Simulation summary

* gaseous MgCp(OtBu)⁺, doublet, cation of: (tert-butoxo)(cyclopentadienyl)magnesium: ωB97X-D3(BJ) shortest central atom–ligand distance d(Mg–C) 2.238 Å, longest Mg(center)–C(ligand) distance 2.252 Å, Mg–O distance 1.959 Å, Cp(centroid)–Mg–O angle 172 deg